Calculated properties

* SnI<sub>2</sub>O<sub>6</sub>F<sub>2</sub> [P2<sub>1</sub>]: r²SCAN+rVV10 shifted to the HSE06 gap onset of direct absorption at 1 per μm 5.14 eV, computed onset above band gap 0.17 eV, onset of direct absorption at 10 per μm 5.42 eV, direct absorption at 589 nm 0.00 per μm, efficiency of an ideal solar cell 0.5 μm thick by direct absorption 0.0 %
* Am<sub>2</sub>AtBr<sub>3</sub> [P6<sub>3</sub>mc]: r²SCAN+rVV10 field gradient Vzz (At) 10.6 ×10²¹ V/m², field gradient's asymmetry (At) 0.00
* cesium silver technetium bromide CsAgTcBr<sub>6</sub> [P312]: r²SCAN+rVV10 distance to the next valence band of its spin 0.00 eV
* intermetallic La<sub>2</sub>NiPt<sub>3</sub>Al<sub>4</sub> [P-4m2]: r²SCAN nearest neighbours (Ni–Al) 2.48 Å, nearest neighbours (Pt–Al) 2.48 Å, nearest neighbours (La–Ni) 3.29 Å
* yttrium iron arsenide Y<sub>6</sub>FeAs<sub>2</sub> [Pmc2<sub>1</sub>]: r²SCAN nearest neighbours (Y–Fe) 2.82 Å, nearest neighbours (Y–As) 3.03 Å
* intermetallic NbV<sub>2</sub>Sn [Ama2], 119Sn Mössbauer resonance: r²SCAN isomer shift against CaSnO3 or SnO2 (Sn) 1.43 mm/s, quadrupole splitting (Sn) -0.26 mm/s, field gradient Vzz (Sn) 2.92 ×10²¹ V/m², field gradient's asymmetry (Sn) 0.61
* intermetallic Mg<sub>4</sub>In<sub>5</sub>Sn<sub>2</sub> [P2/m]: r²SCAN elastic constant (C44) 17.2 GPa, elastic constant (C55) 10.2 GPa, elastic constant (C66) 16.7 GPa, elastic constant (C15) -4.5 GPa, elastic constant (C25) -4.0 GPa, elastic constant (C35) -0.8 GPa
* α-MoB2 [P6/mmm]: r²SCAN states at the Fermi level per eV per atom of its element (Mo 4d) 1.09, states at the Fermi level per eV per atom of its element (B 2p) 0.15
* Fr3NaBr4 [Cmmm]: r²SCAN + SOC r2SCAN gap with the coupling 3.79 eV
* intermetallic Ba<sub>2</sub>Pd<sub>3</sub>In [R-3m]: r²SCAN unscreened plasma energy of free electrons 3.43 eV, least unscreened plasma energy over polarisations 3.29 eV, lowest plasmon 7.63 eV, sunlight absorbed by an opaque piece 45 %, daylight through a 10 nm film 32 %, width of hyperbolic range 0.00 eV
* calcium gold antimonide Ca<sub>3</sub>Au<sub>9</sub>Sb<sub>2</sub> [Immm]: r²SCAN plasma frequency 3.91 eV, rms Fermi velocity 6.78 ×10⁵ m/s, resistivity times mean free path 23.3 ×10⁻¹⁶ Ω m², lowest plasma frequency 3.09 eV, highest plasma frequency 4.55 eV, resistivity times mean free path along best axis 18.8 ×10⁻¹⁶ Ω m²
* cesium lanthanum hafnium sulfide Cs<sub>2</sub>La<sub>2</sub>HfS<sub>6</sub> [C2/m]: r²SCAN+rVV10 electron density of states mass 0.92 m_e, effective density of conduction states at 300 K 2.2e+19 per cm³, distance to the next conduction band 0.25 eV, hole mass 2.3 m_e, hole density of states mass 4.6 m_e, effective density of valence states at 300 K 2.5e+20 per cm³
* Sr<sub>5</sub>V<sub>3</sub>O<sub>12</sub>Cl [P6<sub>3</sub>/m]: r²SCAN mean Bader charge (Sr) 1.67 e, mean Bader charge (V) 2.23 e, mean Bader charge (O) -1.18 e, mean Bader charge (Cl) -0.83 e
* intermetallic Ba<sub>2</sub>PdIn<sub>2</sub> [C2/m]: r²SCAN elastic constant (C44) 14.7 GPa, elastic constant (C55) 16.2 GPa, elastic constant (C66) 8.6 GPa, elastic constant (C15) -0.3 GPa, elastic constant (C25) 5.2 GPa, elastic constant (C35) -1.5 GPa
* cesium calcium bromide Cs<sub>2</sub>CaBr<sub>4</sub> [I4/mmm]: r²SCAN+rVV10 quadrupole coupling size (Ca) 0.394 MHz, highest NQR line (Ca) 0.085 MHz
* Tb2AuAl6Si4 [R-3m]: r²SCAN plasma frequency 4.09 eV, rms Fermi velocity 7.63 ×10⁵ m/s, resistivity times mean free path 23.4 ×10⁻¹⁶ Ω m², lowest plasma frequency 1.32 eV, highest plasma frequency 4.92 eV, resistivity times mean free path along best axis 16.2 ×10⁻¹⁶ Ω m²
* Be<sub>2</sub>Cm<sub>2</sub>GeO<sub>7</sub> [P-42<sub>1</sub>m]: r²SCAN energy above hull 0.0 meV/atom, cohesive energy 6.24 eV/atom, density 8.32 g/cm³, net moment 0.00 μB per formula unit, formation energy with spin-orbit coupling -2.984 eV/atom
* NiTiF6 [R-3]: r²SCAN+U distance to the next valence band of its spin 0.00 eV
* CrFe5 [Cmmm]: r²SCAN resistivity times mean free path along worst axis 16.0 ×10⁻¹⁶ Ω m², spin polarisation of current 21 %
* Mg<sub>2</sub>ZnTeO<sub>6</sub> [R3]: r²SCAN shifted to the HSE06 gap refractive index at long wavelengths 1.85, electronic permittivity 3.42, refractive index at 589 nm 1.88, birefringence at long wavelengths 0.008, birefringence at 589 nm 0.006, Abbe number 40
* ordered Zr<sub>0.125</sub>Ti<sub>0.875</sub>N [Fm-3m]: r²SCAN bulk modulus 290 GPa
* neodymium iridium oxide Nd<sub>3</sub>IrO<sub>7</sub> [Pm]: HSE06 (remark: 4f levels left out) computed least direct gap 1.45 eV
* Y4SiPTe2 [P2/m]: r²SCAN+rVV10 unscreened plasma energy of free electrons 3.41 eV, least unscreened plasma energy over polarisations 2.83 eV, lowest plasmon 0.97 eV, width of clear window above plasmon 0.00 eV, sunlight absorbed by an opaque piece 64 %, daylight through a 10 nm film 45 %
* yttrium oxide YO [Fddd]: r²SCAN volume 20.2 Å³/atom
* intermetallic Sc<sub>2</sub>HfIr<sub>9</sub> [P4/mmm]: r²SCAN states at Fermi level with spin-orbit coupling 1.04 per eV per atom, cohesive energy with spin-orbit coupling 6.67 eV/atom
* Ac<sub>2</sub>AgSbO<sub>6</sub> [C2/m]: r²SCAN shifted to the HSE06 gap onset of direct absorption at 1 per μm 3.95 eV, computed onset above band gap 1.21 eV, onset of direct absorption at 10 per μm 4.98 eV, direct absorption at 589 nm 0.00 per μm, efficiency of an ideal solar cell 0.5 μm thick by direct absorption 1.0 %
* intermetallic Sc<sub>2</sub>HfCo<sub>3</sub> [P4/mmm]: r²SCAN electrons per atom (filled shells, Sc 3d) 2.0, band centre from the Fermi level (filled shells, Sc 3d) -1.76 eV, electrons per atom (filled shells, Hf 5d) 3.2, band centre from the Fermi level (filled shells, Hf 5d) -2.49 eV, electrons per atom (filled shells, Co 3d) 7.9, band centre from the Fermi level (filled shells, Co 3d) -1.88 eV
* intermetallic LaWFe<sub>11</sub> [Imm2]: r²SCAN electrons per atom (filled shells, La 5d) 2.7, band centre from the Fermi level (filled shells, La 5d) -2.39 eV, electrons per atom (filled shells, La 4f) 0.2, band centre from the Fermi level (filled shells, La 4f) -1.53 eV, electrons per atom (filled shells, W 5d) 5.1, band centre from the Fermi level (filled shells, W 5d) -2.89 eV
* indium gallium tin sulfide InGaSn<sub>2</sub>S<sub>5</sub> [Cmc2<sub>1</sub>]: r²SCAN+rVV10 quadrupole coupling size (Ga) 15.3 MHz, highest NQR line (Ga) 7.83 MHz
* Al(NH<sub>3</sub>)<sub>2</sub>Br<sub>3</sub> [C2/m]: r²SCAN+rVV10 hole mass (along b) 1.5 m_e, hole mass (normal to the bc plane) 1.8 m_e
* Sc2CuB6 [Pbam]: r²SCAN volume 9.4 Å³/atom
* lead sulfide Pb<sub>6</sub>S<sub>5</sub> [C2/m]: r²SCAN+rVV10 elastic constant (C44) 40.0 GPa, elastic constant (C55) 41.0 GPa, elastic constant (C66) 18.7 GPa, elastic constant (C15) -24.1 GPa, elastic constant (C25) 23.1 GPa, elastic constant (C35) -0.4 GPa